compound, space group, system, theory, remark, result
SrLaGaO4, #107, excess electron self-trapped as a small polaron, DFT (r2SCAN), no self-trapped carrier was found, polaron binding energy 0.00 eV
Ti2Mn2CoIrSi2 (100) surface, #115, "TiMnIrSi-terminated, with TiMnCoSi beneath, from the bulk band edges", hybrid DFT (HSE06), -, electron affinity χ 3.5 eV
RhF3, R-3c, "Fe on Rh's site, in the growth that favours it most", r2SCAN with HSE06 band edges, -, formation energy ΔEf with the Fermi level at the center of the bandgap 0.21 eV
Ca2SnO4, #74, point defect Al_Sn, r2SCAN with HSE06 band edges, further charges may be stable, ZPL of the conduction-band-to-defect transition (initial charge state 0) 2.24 eV; reorganisation energy λ for electron capture by a centre of charge 0 1.06 eV; average phonon energy for electron capture in charge state 0 58 meV; lower bound on the Huang–Rhys factor S for electron capture in charge state 0 18.4; classical barrier for electron capture by multiphonon emission at a center of charge 0 0.33 eV; PL peak position for radiative electron capture by the 0 charge state 1.19 eV
Ba3NbP3O (011) surface, #62, "BaP-terminated, with BaP and NbO beneath, from the bulk band edges", r2SCAN+rVV10, -, VBM depth below vacuum 3.5 eV
LaTa3O9, #62, point defect Mg_La, r2SCAN with HSE06 band edges, further charges may be stable, unpaired electron number in the q = +1 state 0.00; unpaired electron number in the q = 0 state 1; unpaired electron number in the q = -1 state 0.00
Mg5In6Sn (011) surface, #71, "terminated by a half-occupied layer of Sn, with In beneath", DFT (r2SCAN), -, specific surface energy 0.6 J/m^2
Ru2P (100) surface, #62, "terminated by a half-occupied layer of P, with Ru beneath", DFT (r2SCAN), -, WF 4.8 eV
Sr3Sn2O7 (110) surface, #139, "terminated by a half-occupied layer of O, with Sr3Sn2O3 beneath, from the bulk band edges", DFT (r2SCAN), -, VBM depth below vacuum 6.4 eV
1T-VS2 (0001) surface, #164, "S-terminated, with V beneath", r2SCAN+rVV10, -, magnetic moment within the atomic spheres of the uppermost V atoms 1.05 μB
La2MgPtO6, #14, point defect Pt_Mg, r2SCAN with HSE06 band edges, -, (+2/+1) charge transition level above the VBM 1.88 eV; (+2/+1) charge transition level below the CBM 2.02 eV; (+1/0) charge transition level above the VBM 2.12 eV; (+1/0) charge transition level below the CBM 1.78 eV; (0/-2) charge transition level above the VBM 2.75 eV; (0/-2) charge transition level below the CBM 1.15 eV
SrSiO3, Pm-3m, Co on Sr's site, r2SCAN with HSE06 band edges, further charges may be stable, unpaired electron number in the q = 0 state 3; unpaired electron number in the q = -1 state 2
LaIr2 (110) surface, #227, "LaIr-terminated, with Ir beneath", DFT (r2SCAN), -, WF 2.9 eV
Y2Rh3Sn5, Cmc21, "neutral Y vacancy, site 4a at 0 0.33 0.02, Y-rich", DFT (r2SCAN), -, unrelaxed defect formation energy 3.32 eV; total magnetic moment change ΔM 0.0 μB
monoclinic HfO2, P21/c, Si on Hf's site next to a vacancy of O, hybrid DFT (HSE06), some electrons of Si_Hf(-2) may be the host's own, binding energy of the complex (positive means attraction) for (Si_Hf–V_O)[-2] from Si_Hf[-2] + V_O[0] 0.78 eV
Fe3S (100) surface, #82, "Fe-terminated, with S, Fe, Fe and Fe beneath", DFT (r2SCAN), -, magnetic moment within the atomic spheres of the uppermost Fe atoms 2.95 μB
BiSbS3, #62, -, r2SCAN+rVV10, -, shortest Sb–S bond length 2.47 Å; shortest Bi–S bond length 2.65 Å
α-SnO, #129, (K_Sn + V_O) complex, DFT (r2SCAN), -, binding energy of the complex (positive means attraction) for (K_Sn–V_O)[+1] from K_Sn[-1] + V_O[+2] 0.75 eV
CdAlSbTe, #160, point defect H_i, hybrid DFT (HSE06), -, (+1/-1) charge transition level above the VBM 1.02 eV; (+1/-1) charge transition level below the CBM 0.76 eV
YMgInS4, #74, "point defect Tb_Y, in the growth that favours it most", r2SCAN with HSE06 band edges, -, formation energy ΔEf with the Fermi level at the center of the bandgap 0.07 eV
Heusler Ni2FeGa (111) surface, -, "terminated by a half-occupied layer of Ga, with Ni beneath", DFT (r2SCAN), -, specific surface energy 2.0 J/m^2
kesterite-type Cu2ZnGeTe4, -, "point defect V_Zn, in the growth that favours it most", r2SCAN+rVV10 with HSE06 band edges, -, E_form at the VBM (q = 0) 0.96 eV; E_form at the VBM (q = -1) 0.98 eV; E_form at the VBM (q = -2) 1.07 eV
Bi5Fe2O12, #12, -, r2SCAN+U, -, net magnetic moment μ 0.0 Bohr magnetons per atom
BaSnF6, #148, point defect La_Ba, hybrid DFT (HSE06), -, (+1/-1) charge transition level above the VBM 6.37 eV; (+1/-1) charge transition level below the CBM 1.48 eV